At the r2SCAN+rVV10 level, Sr2CaPbBr8 (space group P2/m) shows an effective electron mass in the b direction of 0.65 mₑ, an electron effective mass me* at 21° from the (001) normal of 2.1 mₑ and a me* at 21° from a of 6.7 mₑ.
According to r²SCAN, intermetallic LaScMgSn2 (space group No. 119) has an interband ε2 at 0.5 eV of 43, an interband ε2 at 0.75 eV of 34, an interband ε2 at 1 eV of 22, an interband ε2 at 1.25 eV of 18, an interband ε2 at 1.5 eV of 20 and an interband ε2 at 2 eV of 17.
At the r²SCAN level, the 99Ru nuclear gamma resonance (NGR) spectrum of intermetallic Sc8RuGa2 (space group No. 12) shows a chemical isomer shift of Ru relative to ruthenium metal of 0.21 mm/s, a nuclear quadrupole coupling constant of ruthenium of -0.93 mm/s, an electric field gradient Vzz at Ru of -12.0 ×10²¹ V/m² and an asymmetry parameter of the electric field gradient at Ru of 0.55.
According to r²SCAN, Sc3NiC4 (space group Immm) has a ρλ along the worst axis of 60.3 ×10⁻¹⁶ Ω m².
According to r²SCAN, IrPt5Zn6 (space group P2/m) has a theoretical band-gap energy of 0.00 eV.
According to r²SCAN, erbium tin germanide (ErSnGe) (space group No. 63) has a D(EF) of 0.39 per eV per atom.
At the r2SCAN+rVV10 level, RbHgBrCl2 (space group Cmcm) shows an avg. Bader vol. (Rb) of 26.6 Å^3, an avg. Bader vol. (Hg) of 22.1 Å^3, an avg. Bader vol. (Br) of 36.0 Å^3 and an avg. Bader vol. (Cl) of 33.2 Å^3.
At the r²SCAN level, W3B (space group Cmcm) shows a W-5d N(EF) per eV per W atom of 0.59 and a B-2p N(EF) per eV per B atom of 0.067.